When the band of the Ru-C stretch of CH bonded to two C and Ru (mixed with the skeletal bend at Ru bonded to five C and two O; skeletal bend at CH bonded to two C and Ru; one mode per cell) at the reacting site after the step O-H* + Ru(EtCp)(dmpd) → O-Ru(EtCp)* + Hdmpd (dmpd = 2,4-dimethylpentadienyl) on α-cristobalite SiO<sub>2</sub>(101) with a single-silanol density of 4.9 nm⁻² (1.6 nm² supercell) is calculated with r2SCAN+rVV10 (remark: the product may have lower forms), the mean length of the stretching bonds is 2.115 Å and the Cartesian force constant between the bond's two atoms (along the bond) is 8.7 eV/Å².